Simulation summary

[optB88-vdW//r2SCAN+rVV10] amorphous TiO2 surface with an OH density of 4.1 nm⁻², reaction [C2H5O]* + Ru(tmm)(CO)3 → [C2H5O]Ru(tmm)(CO)2* + CO (Ru(tmm)(CO)3 = tricarbonyl(trimethylenemethane)ruthenium) at a full inhibitor layer of ethanol (bound by EtOH + OH* → C2H5O* + H2O; 4.1 per nm²), 1.46 nm² periodic slab model (remark: not checked against measurements; one patch of a glass that a learned potential made; the separated products may be too high): reaction energy (from the separated reactants to the separated products) = 0.61 eV
[rev-vdW-DF2] reaction TiCpNCl2* → TiNCl2* + (Cp)* on N/Ti-terminated TiN(100) (remark: this method missed its lab check): activation barrier from the adsorbed reactant = 1.80 eV
[r2SCAN-D4//ωB97X-D3(BJ)] gas-phase ion-pair formation e⁻ + TaCl3(OEt) → TaCl2(OEt)⁺ + Cl⁻ + e⁻ (remark: not checked against measurements): thermochemical threshold energy at 0 K = 7.52 eV
[PBEsol (partly with r2SCAN force constants) + T-matrix and Boltzmann transport] monoclinic hafnium oxide (P21/c), Si on the Hf site, neutral, Si relaxed off-center, defect concentration 1 × 10²⁰ cm⁻³, 300 K, RTA (remark: the same calculation in r2SCAN missed its lab check; the host's anharmonic force constants fit less well than usual; rough, as an atom is too loosely held to be harmonic): phonon frequency (below which 50% of the heat is carried) = 2.7 THz, phonon mean free path (below which 50% of the heat is carried) = 14 nm